Simulation summary

PBEsol on HSE06 geometries run on GaAs, defect pair of Zn incorporated on the Ga sublattice and a missing As atom (Zn_Ga–V_As), charge -1, spin 1/2, about Cs symmetry, nucleus: As with 4 Ga at 2.44 to 2.52 Å, 5.96 Å from the atom with the most spin, mean of 2 alike (remark: this charge is never the stable one; the isotropic part lacks core polarization; in a test radical the isotropic part was over 25% off the all-electron value) finished: isotropic ⁷⁵As hyperfine coupling a = 121 MHz, axial ⁷⁵As hyperfine coupling b (A∥ = a + 2b) = 6.38 MHz